MACE-MPA-0 (machine-learned potential) run on CaIn2O4 (calcium indate) in Fd-3m finished: ΔE_f = -2.2 eV atom⁻¹
optB88-vdW run on C2H4Sb4 in P21/c, +1% biaxial strain in the (010) plane finished: electronic density of states near the Fermi level (within about 0.4 eV) = 0.151 states/eV per atom
r²SCAN run on Ca3 In2 O6 in I4/mmm finished: theoretical minimum direct band gap = 2.514 eV
SevenNet-l3i5+D3(BJ) (machine-learned potential) run on Mg2 N4 Sb1 Sc1 in Pmn21 finished: ΔE_f = -0.9 eV atom⁻¹
HSE06 run on Bi2 O6 Sr1 Ti1 in R3, at 3 GPa finished: m_e* = 1.07 m_e
r²SCAN run on Al1 B2 Ga5 N8 in P3m1, at 3 GPa finished: volume = 10 Å3/atom
r²SCAN run on LiTaO3 in Pnma, at 3 GPa finished: theoretical minimum direct band gap = 3.386 eV; vs measured: LiTaO3 (R3c) at ambient pressure: smallest direct gap 4.9 eV (298 K)
PBEsol run on Al2 La6 N1 O1 in Fm-3m, -1% biaxial strain in the (110) plane finished: volume = 25 Å3/atom
HSE06 run on Ca2MgCu2 in Immm finished: ΔE_f = -0.1 eV atom⁻¹
r²SCAN run on Br1 Cs2 F6 Fe1 in I4/mmm, +2.4% uniaxial strain along [110] finished: maximum spin magnetic moment on a single atom = 4.219 μ_B, E_strain = 1.088 meV per atom, tension-positive uniaxial stress = 1.000 GPa
LDA (VWN) run on In1 Mg4 Ni3 in P4/mmm finished: electronic density of states near the Fermi level (within about 0.2 eV) = 0.457 states/eV per atom
evGW0@r2SCAN run on CrAl in Fd-3m, +1.5% biaxial strain in the (110) plane finished: theoretical minimum direct band gap = 1.056 eV
r2SCAN+D3(BJ) run on Bi4 S3 Te3 in Cm, +1.5% biaxial strain in the (0001) plane finished: m_e* = 0.25 m_e
OFR2 run on S1 Se6 Sn4 Te1 in P3m1, +4.5% uniaxial strain along [11-20] finished: electronic density of states near the Fermi level (within about 0.4 eV) = 0.146 states/eV per atom
GLLB-SC run on Cd1 Mg2 Te4 Zn1 in Pmm2 finished: hole effective mass (harmonic mean over directions) = 0.347 m_e
MVS run on C10H6Br2AgI4N2 in P-1, at 2 GPa (remark: doubtful: the average over energy may be far from the value at the Fermi level itself, and can even change the other way) finished: electronic density of states near the Fermi level (within about 0.4 eV) = 0.115 states/eV per atom